Calculated properties

Within MS-PBEl, the (110) surface of tetragonal Cr1 Mo2 W1 (space group P4/mmm) (6.5 Å thick film) is found to have a mean density of states in a window of roughly ±0.2 eV centred on EF of 0.950 states/eV per atom.

Within r2SCAN+rVV10, the (11-20) surface of Cr2TaNbC4 (space group R-3m) (6.1 Å film) is found to have a mean density of states in a window of roughly ±0.2 eV centred on EF of 0.410 states/eV per atom, a spin polarization near the Fermi level of 60.85 % and a maximum local spin moment of 2.602 μB.